{"compound": "CsRbClI", "space_group": "R3m", "system": "(11-20) surface, 7.7 Å film", "method": "DFT (PBE)", "ionization potential (IP) [eV]": 5.04}